formula; space group; system; functional; remark; result; experiment
In2CuMnS4; I-42m; -; LDA; -; "DOS within ~0.4 eV of EF 0.364 states/eV per atom; spin polarization near the Fermi level -46.64 %; highest spin moment of any atom 4.388 μB"; -
ilmenite-type ZnGeO3; R-3; -; PBEsol; -; "calculated widest band gap in the vicinity of the Fermi level 2.311 eV; calculated energy of the lowest unoccupied state relative to the highest occupied state 2.311 eV"; -
Mo2SnSe6; Cm; neutral Mo self-interstitial (Mo_i), 27-atom simulation cell; r2SCAN+rVV10; doubtful: the average over energy may be far from the value at the Fermi level itself, and can even change the other way; DOS within ~0.4 eV of EF 0.195 states/eV per atom; -
MnPdTe4; -; (010) film, about 8 Å thick ({11-20} on the underlying hexagonal axes); r2SCAN; doubtful; "DOS within ~0.2 eV of EF 0.426 states/eV per atom; spin polarization near the Fermi level 23.73 %"; -
TaMo3Se6Te2; P-6m2; W incorporated on the Mo sublattice (W_Mo) (site 1 of 2), 1 in every 12 substituted; HSE06+D3(BJ); doubtful: the cells may differ in a second way, such as a distortion that only some of them made, so their differences needn't come from the stated change; DOS within ~0.4 eV of EF 0.182 states/eV per atom; -
Sc5Si2Sb; Fmmm; neutral Sb vacancy (V_Sb), 32-atom host supercell, chemical potentials taken from the elemental phases; r2SCAN+SOC; doubtful: it includes the strain energy of another functional's geometry; defect formation enthalpy ΔHf 4.51 eV; -
SrMgCu2Zn2; P-3m1; (11-20)-oriented surface, 6.4 Å thick layer; SevenNet-0 (machine-learned potential); -; surface formation energy 0.69 J/m^2; -
ordered ScAs0.5Sb0.5; P4/mmm; -; r2SCAN; -; "length of lattice vector a 4.025 Å; unit cell dimension c 5.696 Å"; -
ScPt2Ge; Cmcm; -; rVV10; doubtful: it includes the strain energy of another functional's geometry; formation energy from the elements -0.90 eV atom⁻¹; -
YNb2O6; C2/m; -; PBEsol+DMFT; -; "largest local d moment surviving at long times in the paramagnet 0.320 μB; largest instantaneous d-shell magnetic moment 1.419 μB; mass enhancement m*/m 1.493"; -
Y2Ni2Ga; Immm; (0 1 0)-oriented surface, 10.6 Å thick layer; PET-OMat-S (machine-learned potential); -; surface formation energy 1.30 J/m^2; -
Hg3Zn2Se2Te3; Cm; (010) surface, 6.5 Å film; r2SCAN; -; ionization potential (IP) 5.35 eV; -
ordered Mg0.125Cd0.75Zn0.125S; P-42m; neutral S vacancy (V_S) (next to 3 Cd and 1 Mg), 32-atom host supercell, chemical potentials taken from the elemental phases; optB88-vdW; doubtful: it includes the strain energy of another functional's geometry; defect formation enthalpy ΔHf 2.97 eV; -
ScZrP2; R-3m; Hf incorporated on the Zr sublattice (Hf_Zr), 1 in every 7 substituted; HSE06; -; DOS within ~0.4 eV of EF 0.299 states/eV per atom; -
rhombohedral potassium iodate; R3c; potassium-site rubidium, site fraction 1/6; HSE06; -; "calculated widest band gap in the vicinity of the Fermi level 4.295 eV; calculated energy of the lowest unoccupied state relative to the highest occupied state 4.295 eV"; undoped KIO3 (P1): optical gap = 4.02 eV (single crystal, 298 K, optical absorption edge)
Co7Cu; R-3m; Ga incorporated on the Co sublattice (Ga_Co) (site 4 of 4), x_Ga = 14.3%; OFR2; -; "DOS within ~0.4 eV of EF 0.902 states/eV per atom; spin polarization near the Fermi level -64.66 %; net spin magnetization integrated over the cell 10.16 μB; highest spin moment of any atom 1.773 μB"; -